Simulation summary

When Li2CuSn2 in I41/amd is calculated with r²SCAN+rVV10, from the optical spectrum, the Drude plasma energy ħω_p is 5.17 eV.
We ran r²SCAN, from the optical spectrum on Ba4GaO in #11 and found that its Drude plasma energy ħω_p is 1.46 eV.
We ran r²SCAN, from the optical spectrum on Hf9W4S in #194 and found that its Drude plasma energy ħω_p is 2.09 eV.
We ran PBEsol, from the optical spectrum on La2InSb4 in #115 (wavelength: 555, thickness: 200) and found that its Drude plasma energy ħω_p is 3.95 eV.
When Pt5Ag7 in Pm is calculated with r²SCAN+D4, from the optical spectrum, the Drude plasma energy ħω_p is 5.19 eV.
When TaW4 in #87 is calculated with r²SCAN, from the optical spectrum, the Drude plasma energy ħω_p is 6.72 eV.
When UHfNb2C4 in #160 is calculated with r²SCAN, from the optical spectrum, the Drude plasma energy ħω_p is 3.91 eV.
When phi-Mn3Al10 is calculated with r²SCAN, from the optical spectrum, the Drude plasma energy ħω_p is 2.28 eV.
We ran r²SCAN, from the optical spectrum on high-temperature V3O5 in C2/c and found that its Drude plasma energy ħω_p is 1.32 eV.
We ran r²SCAN+rVV10, from the optical spectrum on Ta2Ge in #62 and found that its Drude plasma energy ħω_p is 3.36 eV.
We ran r²SCAN+rVV10, from the optical spectrum on Li3Cd8 in #166 and found that its Drude plasma energy ħω_p is 7.12 eV.
We ran r²SCAN, from the optical spectrum on Li5Ti8O16 in P1 and found that its Drude plasma energy ħω_p is 1.78 eV.